First-principles data

| Formula | Symmetry | Method | Result |
|---|---|---|---|
| RbPu4O12 | P-1 | r2SCAN+U | O 2p orbital occupancy per atom 4.4; O 2p-band center vs. VBM (occupied states) -3.13 eV |
| RuBi4Cl2 | I4/m | r2SCAN+rVV10 | Ru-site V_zz -4.05 ×10²¹ V/m²; EFG asymmetry parameter η at the Ru site 0.00; magnitude of C_Q(Ru) 45.1 MHz; highest Ru NQR frequency 13.5 MHz; Cl-site V_zz 7.84 ×10²¹ V/m²; EFG asymmetry parameter η at the Cl site 0.96 |
| monoclinic NbHfMg2N4 | P2/m | r²SCAN | average atomic basin volume of magnesium from Bader analysis 4.7 Å³; average atomic basin volume of hafnium from Bader analysis 10.2 Å³; average atomic basin volume of niobium from Bader analysis 10.4 Å³; average atomic basin volume of nitrogen from Bader analysis 14.1 Å³ |
| monoclinic BiLaRb2Se4 | P2/m | r2SCAN+rVV10 shifted to the HSE06 gap | refractive index at 589 nm nearly normal to the ab plane 2.62; refractive index at 589 nm in a direction 5° from the a axis 2.90; n_b(589 nm) 2.99 |